Calculations on the 180° polarization domain wall on the (100) plane of orthorhombic HfO₂ (space group No. 29, Pca2_1) (tetragonal pattern kept, polar layers shifted by half a cell, -2% biaxial strain perpendicular to the polar axis) with HSE06 on r2SCAN+rVV10 geometries (remark: not checked against measurements; no true barrier, as the top lies below an end in this method) yield a barrier for the whole wall to move one step (with oxygen staying in its cation tetrahedron) of -2.1 mJ/m².